Calculated properties

At the r²SCAN level, oxygen-site nitrogen paired with oxygen-site nitrogen in monoclinic HfO₂ (charge +4, at a 3-fold site of O, C1 symmetry, atom: one of the defect's two N, with 1 N and 3 Hf as neighbours) shows an Einstein frequency along the stiffest axis (all other atoms fixed) of 1594 1/cm, a ν̃_E (intermediate-stiffness axis, all other atoms fixed) of 352 1/cm and an Einstein-oscillator wavenumber ν̃_E for one atom vibrating along its axis of smallest force constant in an otherwise rigid lattice of 253 1/cm.
According to r²SCAN, the oxygen interstitial paired with germanium at a substitutional site in Si (charge 0, C1 but nearly Cs symmetry, atom: the defect's O, with 2 Si as neighbours) has an Einstein frequency along the stiffest axis (all other atoms fixed) of 1039 1/cm, a ν̃_E (intermediate-stiffness axis, all other atoms fixed) of 167 1/cm and an Einstein-oscillator wavenumber ν̃_E for one atom vibrating along its axis of smallest force constant in an otherwise rigid lattice of 124 1/cm.